- Mn (single atom) / free-standing pristine 1L 1H-TaS2, where it lands: rev-vdW-DF2 atoms-in-molecules (AIM) charge on Mn 0.88 e, shortest Mn-S distance 2.19 angstrom, shortest Mn-Ta distance 2.96 angstrom
- lone manganese atom on a free-standing one-layer 1T-TiS2 membrane with two S vacancies, one in each face and as near each other as possible, where it lands: r2SCAN+rVV10 atoms-in-molecules (AIM) charge on Mn 1.03 e, Hirshfeld spin moment of Mn 4.05 μ_B, total magnetization 1 μ_B, shortest Mn-S distance 2.23 angstrom, shortest Mn-Ti distance 2.78 angstrom
- one Mn atom on free-standing pristine graphene, at 6% biaxial tension, where it lands: r2SCAN+rVV10 atoms-in-molecules (AIM) charge on Mn 0.68 e, shortest Mn-C distance 2.52 angstrom
- TaSi2 (P6_222, #180), manganese interstitial (Mn_i): r2SCAN partial charge on manganese from Bader analysis -1.20 e, Mn site moment, m(Mn) 0.64 μ_B, trace of the relaxation volume tensor 14.8 Å³, minimum Mn-Si distance 2.13 angstrom, minimum Mn-Ta distance 2.66 angstrom
- Mn adatom on free-standing single-layer hexagonal BN with a four-atom vacancy (one N plus its three nearest neighbours) whose 6 rim atoms are singly H-terminated, where it lands: r2SCAN+rVV10 atoms-in-molecules (AIM) charge on Mn 0.08 e, Hirshfeld spin moment of Mn 5.02 μ_B, total magnetization 5 μ_B, shortest Mn-B distance 3.35 angstrom
- one Mn atom on a free-standing trigonal-prismatic (1H) MoTe2 monolayer missing one Te atom from its upper face, where it lands from below: r2SCAN+rVV10 atoms-in-molecules (AIM) charge on Mn 0.49 e, Hirshfeld spin moment of Mn 4.11 μ_B, total magnetization 3 μ_B, shortest Mn-Mo distance 2.66 angstrom
- one Mn atom on a free-standing GaS monolayer missing one S atom from its upper face, where it lands from above: r2SCAN+rVV10 atoms-in-molecules (AIM) charge on Mn 0.41 e, Hirshfeld spin moment of Mn 3.78 μ_B, total magnetization 3 μ_B, shortest Mn-Ga distance 2.49 angstrom
- AlIr (Pm-3m, #221), manganese on an iridium site at an antiphase domain boundary lying on (110), with a shift of 1/2[1-11], after sliding sideways from the ideal structure: r2SCAN (remark: a structure wasn't relaxed in its final electronic state) QTAIM charge of Mn in the site adjacent to the fault plane 0.12 e, nearest-neighbour distance of Mn at the site closest to the fault plane 2.597 angstrom, net atomic charge of Mn from Bader analysis, far from the fault -1.15 e, dNN(Mn) far from the fault 2.513 angstrom, V_rel (far from the fault) -3.9 Å³
- Ta2N (P-31m), Mn on N's site, the lowest of the inequivalent sites: r2SCAN partial charge on manganese from Bader analysis -1.42 e, Mn site moment, m(Mn) 0.0 μ_B, trace of the relaxation volume tensor 12.9 Å³, minimum Mn-Ta distance 2.33 angstrom
- one Mn atom on a free-standing InSe monolayer missing one Se atom from its upper face, where it lands from above: r2SCAN+rVV10 atoms-in-molecules (AIM) charge on Mn 0.70 e, Hirshfeld spin moment of Mn 3.99 μ_B, total magnetization 3 μ_B, shortest Mn-Se distance 2.44 angstrom, shortest Mn-In distance 2.65 angstrom
- one Mn atom on free-standing monolayer 1T-PtSe2 with two Se vacancies, one in each face and as close as they can be, where it lands: r2SCAN+rVV10 atoms-in-molecules (AIM) charge on Mn 0.93 e, Hirshfeld spin moment of Mn 4.10 μ_B, total magnetization 3 μ_B, shortest Mn-Pt distance 2.46 angstrom
- one Mn atom on a free-standing 1H-WSe2 sheet with an O impurity on one Se site of the upper surface, where it lands from below: r2SCAN+rVV10 atoms-in-molecules (AIM) charge on Mn 0.62 e, Hirshfeld spin moment of Mn 5.25 μ_B, total magnetization 5 μ_B, shortest Mn-Se distance 2.63 angstrom
- CoSi2 (Fm-3m, #225), manganese interstitial migration: r2SCAN manganese Bader net charge in the minimum-energy state 0.47 e, μ(Mn) in the lowest-energy state 2.31 μ_B, relaxation volume Ω_rel of the lowest-energy state 6.1 Å³, shortest Mn-Si distance in the lowest-energy state 2.45 angstrom, shortest Mn-Co distance in the lowest-energy state 2.58 angstrom
- CdTe (F-43m, #216), Mn substituting for Cd at an intrinsic stacking fault (ISF) on (111), charge 0: r2SCAN QTAIM charge of Mn in the site adjacent to the fault plane 0.99 e, nearest-neighbour distance of Mn at the site closest to the fault plane 2.754 angstrom, net atomic charge of Mn from Bader analysis, far from the fault 0.99 e, dNN(Mn) far from the fault 2.751 angstrom, V_rel (far from the fault) -7.6 Å³
- HfN (Fm-3m, #225), manganese diffusion by exchange with a vacancy, on Hf's site, paired with a vacancy of Hf: r2SCAN Bader charge on Mn at the saddle point 0.92 e, transition-state manganese magnetic moment 3.46 μ_B, defect relaxation volume in the saddle-point configuration 2.2 Å³, shortest Mn-N interatomic distance at the saddle point 2.06 angstrom, shortest Mn-Hf interatomic distance at the saddle point 2.67 angstrom